First-principles data

Within N12, CuAgSc2 (Cmcm, #63) is found to have a density of states within about 0.2 eV of the Fermi level of 0.783 states/eV per atom.
Within DFT (PBEsol), ScSbO4 (Cmmm, #65) is found to have a mean electron effective mass of 0.33 m_e.
Nb2Ta2AsN3 (Pmm2, #25) (+1.6% equibiaxial strain in (001)) was studied in r2SCAN meta-GGA, where its longest distance from N to its first shell of neighbours equals 2.317 Å and its strain normal to the (001) plane equals -1.006 %.
Within WC, Pt5Au (P4/mmm) (at 15 GPa) is found to have a density of states within about 0.2 eV of the Fermi level of 1.420 states/eV per atom.
Within DFT (PBEsol), Ir2Ni (P-3m1, #164) (lattice fixed to that of RuIr2) is found to have a mean distance to the nearest neighbour of 2.664 Å and a mean distance from the Ni site to its 12 nearest neighbours of 2.679 Å.
CsRb2As (Fm-3m) (on the lattice of CsK2As) was studied in HSE06 hybrid DFT, where its mean distance to the nearest neighbour equals 3.607 Å and its mean distance from the Rb site to its 8 nearest neighbours equals 3.607 Å.
NiCu2O2 (R-3m, #166) was studied in rev-vdW-DF2, where its theoretical band gap equals 0.00 eV.
Within BLYP, Sr2ZnIn3 (Cm) (remark: doubtful: it includes the strain energy of another functional's geometry) is found to have a formation energy of -0.43 eV/atom.
Rh4Zr4Zn3Mg (I4mm, #107) was studied in DFT (PBEsol), where its volume equals 16.3 Å³/atom.
Cu2AuSiS4 (I-42m, #121) was studied in DFT-LDA, where its formation energy equals -0.44 eV/atom.
magnesium oxide (F-43m, #216) was studied in LAK (remark: doubtful: it includes the strain energy of another functional's geometry), where its energy relative to the rocksalt structure equals 115.6 meV/atom.
Zn3CoN (P4/mmm) (+2% uniaxial strain along [001]) was studied in DFT (PBEsol) (remark: without LO-TO splitting), where its highest zone-center phonon frequency equals 678 cm-1.